Simulation summary

Ho2N4PmSm [P2/m]
functional: r²SCAN shifted to the HSE06 gap
long-wavelength refractive index: 3.34
electronic dielectric constant: 11.1
real refractive index (589 nm): 2.81
birefringence in the long-wavelength limit: 0.033
optical anisotropy Δn (589 nm): 0.019
threshold energy for direct absorption of 1 per micrometer: 0.94 eV

AgSb2 [P-3m1]
functional: r²SCAN+rVV10
average net Bader charge per Ag atom: -0.10 e
average net Bader charge per Sb atom: 0.05 e

H4Na3Pd [Pmn21]
functional: r²SCAN
solar absorptance αs (opaque): 67 %
visible light transmittance of a 10 nm film: 82 %
hyperbolic window width: 0.51 eV
average imaginary part of the interband relative permittivity (800–2500 nm): 2.1

F6RaTi [R-3m]
functional: r²SCAN
average atomic basin volume of radium from Bader analysis: 26.6 Å^3
average atomic basin volume of titanium from Bader analysis: 6.4 Å^3
average atomic basin volume of fluorine from Bader analysis: 14.7 Å^3

La2Ni7P4 [Pmn21]
functional: r²SCAN
unscreened plasma frequency: 1.84 eV
root mean square (RMS) electron velocity on the Fermi surface: 1.91 ×10⁵ m/s
product of electrical resistivity ρ and carrier mean free path λ: 30.2 ×10⁻¹⁶ Ω m²
lowest Drude plasma frequency: 1.32 eV
largest intraband plasma frequency: 2.37 eV
ρλ along the most favorable axis: 18.3 ×10⁻¹⁶ Ω m²

FeIr2Cu [R-3m]
functional: r²SCAN
minimum iron–iridium bond distance d_min: 2.60 Å
minimum iridium–copper bond distance d_min: 2.65 Å

scandium trialuminide [I4/mmm]
functional: r²SCAN
volume per atom: 17.3 Å3/atom

Sr3Zn3Ga2 [Cmcm]
functional: r²SCAN
PDOS(EF) of strontium 4d orbitals per eV per atom of Sr: 0.61
PDOS(EF) of zinc 3d orbitals per eV per atom of Zn: 0.009
PDOS(EF) of gallium 4s orbitals per eV per atom of Ga: 0.022
PDOS(EF) of gallium 4p orbitals per eV per atom of Ga: 0.61

AlInY [P-6m2]
functional: r²SCAN
Y 4d orbital occupancy per atom: 2.3
centre of gravity of the occupied Y 4d states with respect to the Fermi energy: -2.08 eV
In 5s orbital occupancy per atom: 1.0
centre of gravity of the occupied In 5s states with respect to the Fermi energy: -6.72 eV
In 5p orbital occupancy per atom: 2.2
centre of gravity of the occupied In 5p states with respect to the Fermi energy: -3.05 eV

GaMn2V2 [I4mm]
functional: r²SCAN
volume per atom: 14.1 Å3/atom

O6Sb2TiZn [P1]
functional: r²SCAN
hole mass 24° off the (010) normal: 0.97 m_e
mh* at 10° from [10−1]: 4.3 m_e
mh* at 21° from [101]: 9.7 m_e

SSbSc2 [Pnma]
functional: r²SCAN
imaginary part of the dielectric constant due to interband transitions at 3 eV: 9.5
imaginary part of the dielectric constant due to interband transitions at 5 eV: 7.8